Simulation summary

ScAl [Pm-3m], V migration by the vacancy mechanism, on Al's site, paired with a vacancy of Al by r²SCAN → Bader charge of V in the lowest-energy configuration -0.45 e, magnetic moment of V in the lowest-energy state 2.43 μ_B, ΔV$_{rel}$ (ground state) -1.6 Å^3, minimum V-Sc distance in the ground state 2.90 Å, minimum V-Al distance in the ground state 3.29 Å
the reaction CH3CH2I* → CH2CH2I* + H* on Ir(111) precovered with 7.8 Cl per nm², 1.03 nm² cell by harmonic transition-state theory on rev-vdW-DF2 (remark: this method missed its lab check on clean surfaces' barriers; the barrier may be too high, as the path starts above the reactants' lowest state; the layer rearranges into a higher form than its reference, and a lower one may exist; the search may have missed a lower arrangement of the layer) → lg(k$_{fwd}$/s⁻¹) at 200 °C 0.0, lg(k$_{fwd}$/s⁻¹) at 300 °C 2.1, lg(k$_{fwd}$/s⁻¹) at 400 °C 3.7, log10 k$_{b}$ (s⁻¹ per site, unit coverages) at 300 °C 11.0, log10 of the probability of reaction per impinging gas molecule at 300 °C, provided the layer does not block it -11.1
amorphous HfO$_{2}$ film on a monolayer of WS$_{2}$, Hf atom (bonded to 5 O at 1.94 to 2.56 Å and 1 S at 2.93 Å; 2.0 Å from the defect's centre; 1.4 Å into the amorphous HfO2 from the interface) at an O dangling bond (backed by two Hf) (charge -1; 1.2 Å into the amorphous HfO2 from the interface) in a stack by PBEsol ΔSCF on HSE06+D3(BJ) geometries (remark: atoms' shifts narrowly missed their lab check; one small model of the interface; the frozen core made Hf's shifts 21% too large in test molecules) → Hf 4f binding energy shift relative to the average inside the defect-free amorphous HfO$_{2}$ -0.78 eV, initial-state component of the Hf 4f binding-energy shift, referenced to the average peak position inside the pristine a-HfO$_{2}$ -0.77 eV, Hf 4f CLS, screening part (ref. mean line inside defect-free a-HfO$_{2}$) -0.01 eV
germanium (100) surface in the 2×1 reconstruction with one hydrogen atom at each end of every dimer, etch step (*Ge)2(*GeH)GeBr + H2O(g) → (*Ge)2GeBr(OH) + *GeH2 (H2O breaking the Ge-Ge dimer bond), in-plane cell area of 1.28 nm² by transition-state theory on r2SCAN+rVV10 (remark: this method missed its lab check on barriers) → log10 of the elementary-step rate per free surface site in s⁻¹ from the gas at p = 1 Torr and T = 25 °C -15.7, log10 of the elementary-step rate per free surface site in s⁻¹ from the gas at p = 1 Torr and T = 250 °C -7.9, log10 of the elementary-step rate per free surface site in s⁻¹ from the gas at p = 1 Torr and T = 600 °C -3.7, base-10 logarithm of the first-order rate constant in s⁻¹ for reaction of the adsorbed reactant at 25 °C -10.7, base-10 logarithm of the first-order rate constant in s⁻¹ for reaction of the adsorbed reactant at 250 °C -1.2, base-10 logarithm of the first-order rate constant in s⁻¹ for reaction of the adsorbed reactant at 600 °C 3.8
TaCl$_{5}$(ads) → TaCl$_{4}$(ads) + Cl(ads) on Al-terminated Al$_{3}$Ta(110) at an Cl precoverage of 7.2 nm⁻², A = 1.4 nm² by r2SCAN+rVV10//rev-vdW-DF2 (remark: the same calculation in rev-vdW-DF2 missed its lab check on clean surfaces' barriers; the surface itself rearranges; the layer rearranges into a lower form than its reference; the barrier may be far too high, as the path may not begin at the reactant's lowest pose; counts from the reactant's rearranged layer; may include a further rebuilding of the surface; DFT didn't follow the whole path) → activation energy from the adsorbed reactant 1.28 eV
ordered Mg$_{0.125}$Zn$_{0.875}$Se [F$\bar{4}$3m, #216], point defect Cu$_\text{i}$, atomically ordered alloy by r2SCAN with HSE06 band edges (remark: a lower state may be missing) → maximum stable charge state 1 e, lowest thermodynamically stable charge state 0.00 e
beta-Ga$_{2}$O$_{3}$ [C2/m, #12], nearest-neighbor Ca$_\text{Ga}$–V$_\text{Ga}$ pair, first Ga site 4-coordinate by O, mean 1.84 Å, second Ga site 6-coordinate by O, mean 2.00 Å, spin-only moments 1 μB (charge -1) and 0 μB (charge -2) by DD-r2SCAN (remark: one charge is never the lowest (negative U); such values missed their lab check) → energy released on relaxing charge state -1 from the equilibrium geometry of charge state -2 to its own 1.80 eV, Huang–Rhys factor S for relaxation in charge state -1 from the geometry of charge state -2 51, effective harmonic phonon energy of the q = -1 potential energy curve in the -1/-2 configuration coordinate diagram 32 meV, energy released on relaxing charge state -2 from the equilibrium geometry of charge state -1 to its own 1.77 eV, Huang–Rhys factor S for relaxation in charge state -2 from the geometry of charge state -1 52, effective harmonic phonon energy of the q = -2 potential energy curve in the -1/-2 configuration coordinate diagram 30 meV
reaction 5 Ni(dmap)2(g) + 3 AlI3(g) → Ni5Al3(s) + 5 Hdmap(g) + 5 CH3N(CH3)CH2C(CH3)O(g) + 9/2 I2(g), Hdmap: 1-dimethylamino-2-propanol, dmap: 1-dimethylamino-2-propoxide by optB88-vdW//rev-vdW-DF2 (remark: this method missed its lab check, putting depositions too far uphill) → reaction energy without zero-point or thermal corrections 5.43 eV, reaction free energy ΔG(T = 200 °C, p$_{i}$ = 1 bar for each gas) -1.48 eV, reaction free energy ΔG(T = 300 °C, p$_{i}$ = 1 bar for each gas) -2.82 eV, reaction free energy ΔG(T = 400 °C, p$_{i}$ = 1 bar for each gas) -4.15 eV
hydroxylated m-HfO$_{2}$($\bar{1}$11) with terminal and bridging OH coverages of 2.3 and 2.3 nm⁻², Ti atom (bonded to 4 O, and to O of the surface) of intact adsorbed Ti(OMe)4, adsorption density 0.76 nm⁻² by PBEsol ΔSCF on r2SCAN+rVV10 geometries (remark: not checked against measurements; a bond of the surface opens; less sure, as electrons probably drifted into a level that the hole pulls down; less sure for a transition metal in a compound) → core-level Ti 2p3/2 binding-energy shift (relative to Ti bonded to 4 O in gaseous Ti(OMe)4) 0.52 eV
amorphous In-Ga-Zn oxide (In:Ga:Zn = 1:3:2), O atom (bonded to 2 In, 1 Ga and 1 Zn; 3.43 Å from the defect) at an O vacancy (charge 0; the missing O was bonded to 2 In and 1 Ga; nearest metals In at 1.3 Å, In at 1.8 Å, Ga at 2.9 Å, Zn at 3.3 Å and Zn at 3.5 Å) by HSE06 on r2SCAN geometries (remark: such values missed their lab check; a learned potential made the glass) → ¹⁷O quadrupole coupling constant (C_Q) -2.88 MHz
TaN [P-6m2], Re on Ta's site by r²SCAN → Bader charge on Re 0.95 e, Re site moment, m(Re) 0 μ_B, relaxation volume -2.3 Å^3, nearest Re–N separation 2.21 Å
quartz (SiO$_{2}$) [P3$_{2}$21, #154], nearest-neighbor Zr$_\text{Si}$–Zr$_\text{Si}$ pair, charge +1, spin 1/2, about C1 symmetry, nucleus: Si with 4 O at 1.59 to 1.63 Å, 3.5 Å from the atom with the most spin by DD-PBE0 on HSE06 geometries → net unpaired spin inside the atomic Voronoi polyhedron 0.000 electrons
Bi-decorated Mo(110)–bcc Ta(110) coincidence interface, solute substituted into the most open Mo site, one per 0.63 nm², 9:8 surface cells matched, rotation angle 19.5°, Ta strains 1.1% and 1.1% by r²SCAN (remark: not checked against measurements; an idealized interface, with no sites tried inside the Ta; an atom of the conductor has entered the other material) → solute binding energy relative to a substitutional site in bulk Mo, negative if bound -0.30 eV
H-saturated Si(100)-2×1 (two H per dimer, one on each Si), band of the C-C stretch of CH3 bonded to C (mixed with the rock of CH3 bonded to C; the higher in wavenumber of 2 such; one mode per cell) at the reacting site after the step Si-H* + Hf(NEtMe)4 → Si-NEtMe* + HfH(NEtMe)3, simulation cell of 1.2 nm² by rev-vdW-DF2 (remark: the product may have lower forms) → harmonic frequency 1050 1/cm
amorphous In-Ga oxide (In:Ga = 3:1), O atom (bonded to 3 In and 1 Ga; 3.55 Å from the defect) at an O vacancy (charge 0; the missing O was bonded to 3 In and 1 Ga; nearest metals Ga at 1.6 Å, In at 2.0 Å, In at 2.3 Å, In at 2.7 Å and Ga at 3.4 Å) by LAK on r2SCAN geometries (remark: such values missed their lab check; a learned potential made the glass; it may ionize in a larger cell) → ¹⁷O quadrupole coupling constant (C_Q) -3.03 MHz
ordered Hf$_{0.5}$Zr$_{0.5}$O$_{2}$ [Pc, #7], nearest-neighbor V$_\text{O}$–H$_\text{i}$ pair, O site, 2 Hf + 2 Zr neighbours at a mean 2.19 Å, net moment 1 μB at charge 0 and 0 μB at charge -1, metastable form at charge 0 by HSE (remark: one charge is never the lowest (negative U); one vibration describes it poorly; such barriers missed their lab check, and real ones can be far lower) → classical electron trapping barrier from configuration-coordinate potential energy curves, defect charge 0 before capture 0.00 eV, Marcus barrier for electron capture in charge state 0 0.01 eV